DFT (r2SCAN) run on NaLiBF5 (C2/c) finished: average high-frequency dielectric constant = 1.770, directionally averaged long-wavelength refractive index = 1.330